amorphous HfO2 with 6.7 OH per nm², reaction O-H* + Hf(NO3)4 → O-Hf(NO3)3* + HNO3 at a full inhibitor layer of bis(dimethylamino)dimethylsilane (bound by SiMe2(NMe2)2 + H* → SiC4H12N* + C2H7N; 1.7 per nm²), 1.19 nm² cell by r²SCAN+rVV10 (remark: an unconfirmed saddle; one patch of a glass that a learned potential made) → net Bader charge of the reacting H atom at the TS 0.64 e, net Bader charge of the reacting Hf atom at the TS 2.74 e
amorphous SiO₂ film surface with an areal OH density of 4.1/nm², reaction [C8H18O3P]* + Ru(tmm)(CO)3 → [C8H18O3P]Ru(tmm)(CO)2* + CO (Ru(tmm)(CO)3 = tricarbonyl(trimethylenemethane)ruthenium) at a full inhibitor layer of octylphosphonic acid (bound by OctPO3H2 + OH* → PC8H18O3* + H2O; 4.1 per nm²), less one molecule per cell,, surface cell area 1.45 nm², p = 10 Pa by transition-state theory on ωB97M-V//r²SCAN+rVV10 (remark: not checked against measurements; an unconfirmed saddle; one patch of a glass that a learned potential made; the reference layer relaxed to a lower form; the separated products may be too high; the slab has a lower form; with estimated vibrations) → log₁₀ of the net reaction rate per surface site (s⁻¹) at 150 °C, side reactions ignored -19.3, log₁₀ of the net reaction rate per surface site (s⁻¹) at 250 °C, side reactions ignored -15.9, log₁₀ of the net reaction rate per surface site (s⁻¹) at 350 °C, side reactions ignored -13.6
clean W(110) surface, reaction MoF6 → MoF5* + F* at a full inhibitor layer of butanal (bound by butanal → C4H7O* + ½ H2; 4.0 per nm²), less one molecule per cell,, slab cell with a surface area of 1.48 nm² by r²SCAN+rVV10 → net Bader charge of the reacting Mo atom at the TS 2.54 e, net Bader charge of the reacting F atom at the TS -0.71 e
bare TiN(100), Co(CO)3(NO) adsorbed on a full inhibitor layer of aniline (bound by aniline → C6H6N* + ½ H2; 4.5 per nm²), 1.78 nm² cell, gas at 10 Pa by transition-state theory on rev-vdW-DF2//r²SCAN+rVV10 (remark: not checked against measurements; with estimated vibrations) → common logarithm of the fraction of sites occupied by the intact molecule at equilibrium at 250 °C, disregarding reactions -11.3